{"formula": "monoclinic Pd4Pt3Zn", "sg": "C2/m", "xc": "r2SCAN meta-GGA", "minimum Pd–Pt interatomic distance [Å]": 2.71, "minimum Pd–Zn interatomic distance [Å]": 2.71}
{"formula": "monoclinic Sr4MgPd", "sg": "C2/c", "xc": "r2SCAN meta-GGA", "minimum Sr–Pd interatomic distance [Å]": 3.08, "minimum Sr–Mg interatomic distance [Å]": 3.62}
{"formula": "monoclinic Rb2Sc2PaSe6", "sg": "C2/m", "xc": "r2SCAN+rVV10", "minimum Sc–Se interatomic distance [Å]": 2.73, "minimum Pa–Se interatomic distance [Å]": 2.85, "minimum Rb–Se interatomic distance [Å]": 3.38}
{"formula": "Co2WAl", "sg": "P4/mmm", "xc": "r2SCAN meta-GGA", "minimum Co–Al interatomic distance [Å]": 2.47, "minimum Co–W interatomic distance [Å]": 2.61}
{"formula": "Pb4(BO3)2(SO4)", "sg": "P21/c", "xc": "r2SCAN meta-GGA", "minimum B–O interatomic distance [Å]": 1.37, "minimum S–O interatomic distance [Å]": 1.47, "minimum Pb–O interatomic distance [Å]": 2.29}
{"formula": "orthorhombic TiIr6Zn5", "sg": "Immm", "xc": "r2SCAN meta-GGA", "minimum Ir–Zn interatomic distance [Å]": 2.59, "minimum Ti–Ir interatomic distance [Å]": 2.62}
{"formula": "orthorhombic Sc5Sb", "sg": "Cmmm", "xc": "r2SCAN meta-GGA", "minimum Sc–Sb interatomic distance [Å]": 3.13, "d_NN(Sc–Sc) [Å]": 3.13}
{"formula": "LaScIr2Al", "sg": "I-4m2", "xc": "r2SCAN meta-GGA", "minimum Ir–Al interatomic distance [Å]": 2.63, "minimum Sc–Ir interatomic distance [Å]": 2.63, "minimum La–Ir interatomic distance [Å]": 3.23}